Task: estimate the RPBE result for adsorbed OH on the clean (001) face of tetragonal W2N (isostructural with β-Mo2N) (molecular adsorption, coverage 0.68 nm⁻²) (remark: the clean slab may have lower forms; the surface is metastable, as it has a lower form; a bond of the surface opens).
Answer: shortest bond length between an O atom of the adsorbate and an W atom of the surface 2.19 angstrom

Task: estimate the HSE06 result for the point defect Zn(i) in α-germanium (at the measured lattice, charge +1, spin 1/2, about Td symmetry, nucleus: Ge with 4 Ge at 2.44 to 2.45 Å, 8.5 Å from the atom with the most spin, mean of 12 alike) (remark: probably depends on the cell's size; the isotropic part lacks core polarization).
Answer: ⁷³Ge hyperfine principal value A1 (ordered by increasing magnitude) -1.62 MHz, intermediate-magnitude principal value of the ⁷³Ge hyperfine tensor -1.67 MHz and ⁷³Ge A-tensor eigenvalue of largest magnitude -1.90 MHz

Q: What does HISS give for the V(Ga)-Be(Ga) associate in ZB gallium arsenide (N↑ − N↓ equivalent to 2 μB at q = -2 and 1 μB at q = -3) (remark: the pair isn't bound at some charges)?
A: The configuration-coordinate difference ΔQ between the q = -2 and q = -3 equilibrium geometries is 3.93 amu^½ Å and the largest shift in atomic position between the relaxed -2 and -3 charge states is 0.32 angstrom.

Task: estimate the PBEsol on HSE06 geometries result for an O vacancy with added 2 F (charge 0; 0.7 Å into the amorphous Al2O3 from the interface at the Ga face (0001) of GaN; nearest its centre are F at 0.9 Å, F at 1.4 Å and Ga at 1.8 Å) in a stack of Al2O3-on-GaN heterostructure with (0001) substrate orientation (remark: atoms' shifts narrowly missed their lab check; one small model of the interface; the glass has partly ordered).
Answer: defect-induced O 1s BE shift in the initial-state approximation (one atom, 3.3 Å from the defect center) -0.08 eV, defect-induced initial-state O 1s binding-energy shift for one atom 3.5 Å from the defect center (lower-valued of 2 site types at that distance) -0.28 eV, initial-state O 1s core-level shift (CLS) in binding energy due to the defect for a single atom at 3.5 Å from its centre (higher in value of 2 inequivalent sites there) -0.10 eV, defect-induced Ga 2p BE shift in the initial-state approximation (one atom, 3.5 Å from the defect center) -0.06 eV, defect-induced Ga 2p BE shift in the initial-state approximation (one atom, 3.9 Å from the defect center) -0.02 eV and defect-induced O 1s BE shift in the initial-state approximation (one atom, 3.9 Å from the defect center) 0.03 eV

Q: What does optB88-vdW//rev-vdW-DF2 give for CCCHC(CF)O adsorbate on Al/Cu-terminated θ-phase CuAl2(101) (remark: the same calculation in rev-vdW-DF2 missed its lab check)?
A: The energy of formation from CH4(g), H2O(g), HF(g) and H2(g) is 7.72 eV.

Q: What does rev-vdW-DF2 with spin-orbit coupling give for a bilayer of MoSiGeN4 (N-Si-N-Mo-N-Ge-N from the bottom) on MoSi2N4 in AbBcBbA BaAcAaB stacking (bottom-up stacking notation, uppercase anions, strained into a commensurate 1×1 cell) (remark: not checked against measurements)?
A: The theoretical E_gap is 1.50 eV.

Q: What does r²SCAN+rVV10 on r²SCAN geometries give for interstitial Ir in amorphous LaAlO3 (in the 0 charge state, mean over the most stable site of each cell) (remark: not checked against measurements; a learned potential made the glass)?
A: The formation energy in the Ir-rich limit (bulk Ir reference) is 3.41 eV and the dissolution energy with respect to a free Ir atom is -4.16 eV.

Task: estimate the r²SCAN+rVV10 result for t-HfO2 (P42/nmc) with 12.5% La on cation sites and compensating O vacancies on 3.12% of O sites, the dopants filling successive adjacent cation planes perpendicular to the a axis of the polar phase (Hf28La4O62 cell at its equilibrium lattice parameters) (remark: the tetragonal cell is distorted, and is tetragonal only on average).
Answer: effective coordination of La atoms 7.3, average bond length lav of La 2.436 angstrom, effective coordination of Hf atoms 6.6, average bond length lav of Hf 2.134 angstrom, effective coordination of O atoms 3.3 and average bond length lav of O 2.149 angstrom